With r²SCAN+rVV10, we obtain for C₇H₉Cl₂GaN (space group #12) a volume of 12 Å³ per atom. Calculations on K₂CoBr₄ (space group #11) with r²SCAN+U+rVV10 yield a volume of 32 Å³ per atom.